Within r2SCAN, monoclinic LaCu11Ga (space group C2/m) is found to have a DOS at EF of 0.33 per eV per atom.